First-principles data

We ran HISS on a neutral missing P atom in a sheet of ZrP₂O₆F₂ (33-atom supercell) and found that its calculated widest gap in the density of states around EF is 3.718 eV, its calculated energy of the lowest unoccupied state relative to the highest occupied state is 3.718 eV, its net spin magnetic moment per cell is 1 μB and its highest spin moment of any atom is 0.411 μB.

We ran HSE06 on Sb incorporated on the Si sublattice in ZnTiSiO₅ (space group Cc) (substituted fraction x = 1/4) and found that its substitution energy E_sub is 6.9 eV.

We ran SOGGA11 on O substituting for F (next to 2 Li and 2 Mn) in Li2MnF5 (space group P-1) (1 in 20) and found that its calculated widest gap in the density of states around EF is 0.902 eV and its calculated energy of the lowest unoccupied state relative to the highest occupied state is 0.902 eV.

When CoNi₃Cu₂ (space group Pmn2₁) is calculated with PBEsol, the cell volume per atom is 11 Å³/atom.

When V2Rh3 (space group Immm) is calculated with r²SCAN+SOC, the ΔEf is -0.4 eV/atom.

We ran PBEsol on Pt₄Ni₃Ga (space group I4/mmm) and found that its S-wave velocity of the polycrystalline material is 2.367 km/s and its Debye temperature from elastic wave velocities is 334.7 K.

When a neutral missing Pt atom in PtSbS (space group P2₁3) (24-atom supercell) is calculated with r²SCAN, the mean outward NN displacement Δr around the defect is -0.021 Å and the largest atomic shift in the host crystal is 0.114 Å.

We ran r²SCAN on neutral interstitial Sn in Sn₄Bi₂P (space group R3̄m) (28-site supercell, all Δμ = 0 relative to the elemental phases) (remark: doubtful) and found that its energy of formation is 1.2 eV.

When the (0 1 0) surface plane of MgCd₂Se₃ (space group Imm2) (6.4 Å thick layer) is calculated with HSEsol, the calculated E_gap is 2.7 eV.

When Ni incorporated on the Co sublattice (next to 8 Co and 4 Pd) in Co₅Pd₃ (space group I4/mmm) (substituted fraction x = 1/20) is calculated with PBEsol, the substitution energy E_sub is -0.1 eV.

We ran r²SCAN+SOC on Pd₈AuIn₂ (space group C2/m) (remark: doubtful: it includes the strain energy of another functional's geometry) and found that its ΔEf is -0.4 eV/atom.

When Na incorporated on the Sr sublattice (site 2 of 2) in Sr₂CuSi (space group R3m) (substituted fraction x = 1/26) is calculated with HSE06, the electronic density of states near the Fermi level (within about 0.4 eV) is 0.521 states/eV per atom.

When Pb incorporated on the Zr sublattice (site 1 of 2) in Hf₃Zr₄TaN₈ (space group R3̄m) (substituted fraction x = 1/8) is calculated with r²SCAN, the substitution energy E_sub is 6.3 eV.

We ran MS-B86bl on Ta₅W₃ (space group R32) and found that its electronic density of states near the Fermi level (within about 0.4 eV) is 0.969 states/eV per atom and its enthalpy of mixing ΔH_mix with respect to pure Pm3̄n tungsten and Pm3̄n tantalum is 12.42 meV atom⁻¹.

We ran MACE-MPA-0 (machine-learned potential) on YZrBi (space group P4/nmm) (remark: without LO-TO splitting) and found that its highest phonon wavenumber at q = 0 (without LO–TO splitting) is 175 1/cm.

We ran WC on BeNa₂SiSe₄ (space group I4̄) (remark: doubtful: it includes the strain energy of another functional's geometry) and found that its ΔEf is -0.8 eV/atom.

We ran PBEsol+DMFT on AgCu₂O₄ (space group P1̄) and found that its largest long-lived d-shell local moment in the paramagnetic state is 0.216 μB and its max. d-shell μ_inst is 0.837 μB.

We ran r²SCAN+rVV10 on Fe incorporated on the Sb sublattice in tetradymite-type Sb₂SeTe₂ (substituted fraction x = 1/14) and found that its substitution energy E_sub is 0.5 eV.

When the (112̄0) surface plane of strontium metatantalate (space group P3̄1m) (7.9 Å thick layer) is calculated with r²SCAN, the calculated direct band gap is 4.745 eV. When bulk SrTa2O6 (orthorhombic, Pnma) is measured, the band gap is 4.4 eV.

When a neutral missing Sn atom (site 2 of 3) in Ca₂CoSn₈ (space group P4/mmm) (33-atom supercell) is calculated with AM05, the electronic density of states near the Fermi level (within about 0.4 eV) is 0.520 states/eV per atom.

We ran HSE06 on Zn substituting for Sb in a sheet of SbBO3 (1 in 6) (remark: doubtful) and found that its EA is 6.0 eV.

When the (1 0 0) surface plane of ZrMnPt₂ (space group I4/mmm) (6.0 Å thick layer) is calculated with r²SCAN, the electronic density of states near the Fermi level (within about 0.2 eV) is 0.710 states/eV per atom, the spin polarization near the Fermi level is -9.43 % and the highest spin moment of any atom is 4.587 μB.

We ran HSE06 on the (112̄0) surface plane of rhombohedral barium bismuthate (space group R3̄) (12.4 Å thick layer) and found that its EA is 3.7 eV.

When Ag incorporated on the Al sublattice (site 3 of 3) in RuAl₆ (space group Cmcm) (substituted fraction x = 1/24) is calculated with vdW-DF-C09 (remark: doubtful: it includes the strain energy of another functional's geometry), the substitution energy E_sub is 0.3 eV.

When Cd₄HgTe₅ (space group Cm) is calculated with Stillinger-Weber (force field), the minimum optical phonon frequency ω_min at the Γ point (imaginary modes negative) is 47.25 1/cm.

We ran r²SCAN on the (11-20) surface of LiUO3 (space group R3c) (10.8 Å film) and found that its net spin moment is 0.2 μB per atom.

We ran r²SCAN+SOC on Te incorporated on the As sublattice in In₄N₂AsSb (space group Pmm2) (substituted fraction x = 1/4) and found that its electronic density of states near the Fermi level (within about 0.4 eV) is 0.212 states/eV per atom.

When RbKS (space group Pnma) is calculated with HSE06, the calculated direct band gap is 3.235 eV.

We ran PBEsol on Ni2GaGe2 (space group Pmmn) and found that its B0 is 132 GPa.

We ran PBEsol+SOC on Ti incorporated on the Al sublattice (site 2 of 2) in GaAl₆P₇ (space group R3) (substituted fraction x = 1/12) and found that its net spin magnetic moment per cell is 0.998 μB, its highest spin moment of any atom is 0.728 μB and its maximum absolute m_orb over all atomic sites is 0.017 μB.

When Sc₄HfNi₅ (space group P4/mmm) is calculated with MACE-MPA-0 (machine-learned potential), the minimum optical phonon frequency ω_min at the Γ point (imaginary modes negative) is 44.95 1/cm.

We ran PBEsol on Au substituting for In in D019 Ti3In (space group P63/mmc) (1 in 6) and found that its electronic density of states near the Fermi level (within about 0.4 eV) is 1.301 states/eV per atom.